an O vacancy with added NH near the interface of amorphous Al2O3 on amorphous InGaZnO4, 0.2 Å into the amorphous InGaZnO4 from interface 1 / DFT-HSE06 (remark: one site in one model; the glass itself may hold the carrier; the passivant doesn't stay bonded at the defect; the defect moves or rebonds away from this site; includes a wider rearrangement of the stack; an unsure charge correction; this method missed its lab check) / (+5/+3) charge transition level above the VBM of amorphous InGaZnO4 1.69 eV
Cu on Ga's site with added H near the interface of amorphous SiO2 on amorphous InGaZnO4, 2.8 Å into the amorphous InGaZnO4 from interface 1 / TASK (remark: one site in one model; one charge is only metastable; the glass itself may hold the carrier; involves a charge at which the stack's own anions bond to each other; not checked against measurements) / (+2/+1) charge transition level above the VBM of amorphous InGaZnO4 -0.42 eV / (+2/0) charge transition level above the VBM of amorphous InGaZnO4 -0.07 eV